DFT results

ordered Hg0.75Cd0.25O (I-42m, tetragonal); r²SCAN; magnetic moment 0.00 μB/atom
ordered CdSb0.5As0.5 (Pca21, orthorhombic); perturbation theory (r2SCAN); electronic permittivity, as AMSET was given it 19.7